With r2SCAN (Freysoldt), we obtain for threefold F beside Sn in HfO2, 5 nm on 2.6 nm of SiO2 an E<sub>bind</sub> of 0.0293 eV, a memory window width of 4.02 V, a log₁₀(t<sub>ret</sub>/s) of 1.70 and a log10 of the erase time in seconds of -3.53.